First-principles data

We ran DFT (r2SCAN) on TmCd2 (P6/mmm) and found that its shortest Cd–Cd distance is 2.81 Å and its shortest Tm–Cd bond length is 3.29 Å.